First-principles data

According to DFT-PBEsol, CuInSn (F$\bar{4}$3m, #216) has a bulk elastic modulus of 73 GPa.
At the DFT-PBEsol level, Sn$_{5}$Se$_{3}$Te$_{2}$ (C2/m, #12) shows a bulk elastic modulus of 51 GPa.
According to PBE0-1/3, LiThNSe (R$\bar{3}$m, #166) has a bulk elastic modulus of 84 GPa.
At the DFT-PBEsol level, HfPdGe (Pnma, #62) shows a bulk elastic modulus of 175 GPa.
According to DFT-PBEsol, CuAgZnGeS4 (I-4) has a bulk elastic modulus of 78 GPa.
At the DFT-PBEsol level, HfCuPtPd (Pmmm, #47) shows a bulk elastic modulus of 198 GPa.
At the DFT-r2SCAN level, GeSn$_{2}$SiO$_{8}$ (Cmm2, #35) shows a bulk elastic modulus of 236 GPa.
At the DFT-HSE06 level, MgGa2SnN4 (I-42m) shows a bulk elastic modulus of 166 GPa.
At the PET-OMat-S (machine-learned potential) level, Mg$_{3}$La$_{3}$CuAu$_{2}$Zn$_{3}$ (Imm2, #44) shows a bulk elastic modulus of 59 GPa.
According to PET-OMat-S (machine-learned potential), ScPtAg (I4mm, #107) has a bulk elastic modulus of 107 GPa.
According to DFT-PBEsol, Ba$_{2}$SeS$_{2}$ (Cmc2$_{1}$, #36) has a bulk elastic modulus of 41 GPa.
According to DFT-PBEsol, Ca$_{4}$Pd$_{4}$ZnCd (C2/m, #12) has a bulk elastic modulus of 69 GPa.
According to PET-OMat-S (machine-learned potential), Mn$_{3}$Co$_{4}$Ge$_{2}$ (P$\bar{3}$m1, #164) has a bulk elastic modulus of 162 GPa.
According to rev-vdW-DF2, Ba$_{2}$Ag (I4/mmm, #139) has a bulk elastic modulus of 16 GPa.
At the DFT-r2SCAN level, CaWSe$_{4}$ (I4$_{1}$/a, #88) shows a bulk elastic modulus of 33 GPa.
At the DFT-r2SCAN level, Ag2FePbS4 (No. 42) shows a bulk elastic modulus of 51 GPa.
At the MACE-MPA-0 (machine-learned potential) level, CdSnGeO$_{4}$ (Pmc2$_{1}$, #26) (remark: doubtful: it relaxed to a cell whose proportions differ from the given one's by over 8%) shows a bulk elastic modulus of 78 GPa.
According to DFT-PBEsol, Cd4BeSeTe4 (I-4m2) has a bulk elastic modulus of 46 GPa.
At the DFT-PBEsol level, CoGaGe (F$\bar{4}$3m, #216) shows a bulk elastic modulus of 140 GPa.
When Cs2AgBiBr6 (Fm-3m) at ambient pressure is measured, the bulk modulus is 27.3 GPa. At the DFT-PBEsol level, Cs$_{2}$AgBiBr$_{6}$ double perovskite (at 4 GPa) shows a bulk elastic modulus of 47 GPa.
Experiment gives GaN (Fm-3m) a bulk modulus of 208 GPa (NaCl type, high-pressure phase, equation-of-state fit, high-pressure X-ray diffraction). At the DFT-r2SCAN level, rock-salt GaN (Fm-3m) shows a bulk elastic modulus of 240 GPa.
According to PET-OMAD-S (machine-learned potential), Hf$_{2}$RhAu (P4/mmm, #123) (remark: doubtful: it relaxed to a cell whose proportions differ from the given one's by over 8%) has a bulk elastic modulus of 152 GPa.
According to PET-MAD-S 1.6 (machine-learned potential), HfPt$_{2}$Ga (P6$_{3}$/mmc, #194) has a bulk elastic modulus of 174 GPa.
At the PET-MAD-S 1.6 (machine-learned potential) level, HfTaTi$_{2}$N$_{4}$ (Pmmm, #47) shows a bulk elastic modulus of 252 GPa.